Simulation summary

Within transition-state theory on HSE06-D3(BJ)//r2SCAN+rVV10, the reaction Ru(tmm)(CO)3 → Ru(tmm)(CO)2* + CO (Ru(tmm)(CO)3 = tricarbonyl(trimethylenemethane)ruthenium) on amorphous Si3N4 surface with 4.3 F atoms and 4.3 NH groups per nm² (at a gas pressure of 10 Pa, in a 1.16 nm² simulation cell) (remark: r2SCAN+rVV10 missed its lab check on sticking probabilities; its edge-sharing tetrahedra may be unusually reactive; one patch of a glass that a learned potential made; the slab has a lower form; with estimated vibrations) is found to have a lg(r_net / s⁻¹) per site, competing pathways excluded, T = 150 °C of -15.2, a lg(r_net / s⁻¹) per site, competing pathways excluded, T = 250 °C of -12.3, a lg(r_net / s⁻¹) per site, competing pathways excluded, T = 350 °C of -10.3 and a lg(r_net / s⁻¹) per site, competing pathways excluded, T = 450 °C of -8.8. The reaction Ru(PhEt)(Et-chd) → Ru(PhEt)* + Et-chd (Ru(PhEt)(Et-chd) = (1-ethyl-1,4-cyclohexadiene)(ethylbenzene)ruthenium) at a full inhibitor layer of bis(dimethylamino)dimethylsilane (bound by SiMe2(NMe2)2 + H* → SiC4H12N* + C2H7N; 2.1 per nm²), less one molecule per cell, on a-SiO2 (4.1 OH/nm²) (at a gas pressure of 10 Pa, in a 1.45 nm² simulation cell) was studied in transition-state theory on HSE06-D3(BJ)//r2SCAN+rVV10 (remark: not checked against measurements; from a constrained structure, not a true saddle; one patch of a glass that a learned potential made; other bonds change too; the constraint may raise the top; the products lie above the transition state; the reference layer relaxed to a lower form; the slab has a lower form; with estimated vibrations), where its lg(r_net / s⁻¹) per site, competing pathways excluded, T = 150 °C equals -27.4, its lg(r_net / s⁻¹) per site, competing pathways excluded, T = 250 °C equals -22.5 and its lg(r_net / s⁻¹) per site, competing pathways excluded, T = 350 °C equals -19.2. Within transition-state theory on r2SCAN+rVV10, the reaction MoO2Cl2 → MoO2Cl* + Cl* at a full inhibitor layer of dichlorodimethylsilane (bound by SiMe2Cl2 → SiC2H6* + 2 Cl*; 2.0 per nm²) on clean (110) facet of W (at a gas pressure of 10 Pa, in a 1.48 nm² simulation cell) (remark: not checked against measurements; the inhibitors move aside, over an unknown barrier; with estimated vibrations) is found to have a lg(r_net / s⁻¹) per site, competing pathways excluded, T = 250 °C of 4.2, a lg(r_net / s⁻¹) per site, competing pathways excluded, T = 400 °C of 4.1 and a lg(r_net / s⁻¹) per site, competing pathways excluded, T = 550 °C of 3.9. Within transition-state theory on HSE06-D3(BJ)//r2SCAN+rVV10, the reaction MoO2Br2 → MoO2Br* + Br* on a-Al2O3 (7.2 OH/nm²) (at a gas pressure of 10 Pa, in a 1.11 nm² simulation cell) (remark: r2SCAN+rVV10 missed its lab check on sticking probabilities; includes a surface proton's move; one patch of a glass that a learned potential made; other bonds change too; the product can fall back, so it assumes a further step that takes 1 s; the slab has a lower form; with estimated vibrations) is found to have a lg(r_net / s⁻¹) per site, competing pathways excluded, T = 150 °C of -1.5, a lg(r_net / s⁻¹) per site, competing pathways excluded, T = 250 °C of 0.0, a lg(r_net / s⁻¹) per site, competing pathways excluded, T = 350 °C of -0.2 and a lg(r_net / s⁻¹) per site, competing pathways excluded, T = 450 °C of -1.7. The reaction Ru(EtCp)(dmpd) → C14H19Ru* + H* (by C-H scission; Ru(EtCp)(dmpd) = (2,4-dimethylpentadienyl)(ethylcyclopentadienyl)ruthenium) at a full inhibitor layer of pyridine (bound by pyridine → pyridine*; 2.5 per nm²) on clean (0001) facet of Ru (at a gas pressure of 10 Pa, in a 1.57 nm² simulation cell) was studied in transition-state theory on optB88-vdW//r2SCAN+rVV10 (remark: not checked against measurements; assumes that the H is carried off; with estimated vibrations), where its lg(r_net / s⁻¹) per site, competing pathways excluded, T = 150 °C equals -14.3, its lg(r_net / s⁻¹) per site, competing pathways excluded, T = 250 °C equals -11.8 and its lg(r_net / s⁻¹) per site, competing pathways excluded, T = 350 °C equals -10.0. Within transition-state theory on optB88-vdW//r2SCAN+rVV10, the reaction RuO4 → RuO3* + O* at a full inhibitor layer of trimethoxy(propyl)silane (bound by Si(nPr)(OMe)3 → SiC5H13O2* + CH3O*; 1.7 per nm²), less one molecule per cell, on pristine (100) surface of TiN (at a gas pressure of 10 Pa, in a 1.78 nm² simulation cell) (remark: not checked against measurements; from a constrained structure, not a true saddle; its electronic state is in doubt; other bonds change too; with estimated vibrations) is found to have a lg(r_net / s⁻¹) per site, competing pathways excluded, T = 150 °C of 4.3, a lg(r_net / s⁻¹) per site, competing pathways excluded, T = 250 °C of 4.3 and a lg(r_net / s⁻¹) per site, competing pathways excluded, T = 350 °C of 4.2. Within transition-state theory on ωB97M-V//r2SCAN+rVV10, the reaction O-H* + HfCp(NMe2)3 → O-Hf(C5H5)(NMe2)2* + HNMe2 (HfCp(NMe2)3 = (cyclopentadienyl)tris(dimethylamido)hafnium) at a full inhibitor layer of aniline (bound by aniline + OH* → C6H6N* + H2O; 4.2 per nm²), less one molecule per cell, on a-HfO2 (6.7 OH/nm²) (at a gas pressure of 10 Pa, in a 1.19 nm² simulation cell) (remark: not checked against measurements; a surface atom is drawn up, over an unknown barrier; an unconfirmed saddle; one patch of a glass that a learned potential made; with estimated vibrations) is found to have a lg(r_net / s⁻¹) per site, competing pathways excluded, T = 150 °C of -14.7, a lg(r_net / s⁻¹) per site, competing pathways excluded, T = 250 °C of -12.8 and a lg(r_net / s⁻¹) per site, competing pathways excluded, T = 350 °C of -11.6. The reaction GaMe3 → GaMe2* + Me* (GaMe3 = trimethylgallium) at a full inhibitor layer of (dimethylamino)trimethylsilane (bound by SiMe3(NMe2) → SiC5H14N* + ½ H2; 2.0 per nm²), less one molecule per cell, on clean (110) facet of Mo (at a gas pressure of 10 Pa, in a 1.54 nm² simulation cell) was studied in transition-state theory on optB88-vdW//r2SCAN+rVV10 (remark: not checked against measurements; from a constrained structure, not a true saddle; the true top may be higher; with estimated vibrations), where its lg(r_net / s⁻¹) per site, competing pathways excluded, T = 150 °C equals 4.4, its lg(r_net / s⁻¹) per site, competing pathways excluded, T = 250 °C equals 4.3 and its lg(r_net / s⁻¹) per site, competing pathways excluded, T = 350 °C equals 4.3. Within transition-state theory on HSE06-D3(BJ)//r2SCAN+rVV10, the reaction O-H* + SiMe2(NMe2)2 → O-SiMe2(NMe2)* + HNMe2 (SiMe2(NMe2)2 = bis(dimethylamino)dimethylsilane) on m-ZrO2(-111) hydroxylated with 4.5 bridging OH nm⁻² (at a gas pressure of 10 Pa, in a 1.33 nm² simulation cell) (remark: r2SCAN+rVV10 missed its lab check on sticking probabilities; includes a rearrangement of the surface) is found to have a lg(r_net / s⁻¹) per site, competing pathways excluded, T = 150 °C of 0.8, a lg(r_net / s⁻¹) per site, competing pathways excluded, T = 250 °C of 2.1, a lg(r_net / s⁻¹) per site, competing pathways excluded, T = 350 °C of 1.3 and a lg(r_net / s⁻¹) per site, competing pathways excluded, T = 450 °C of 0.7.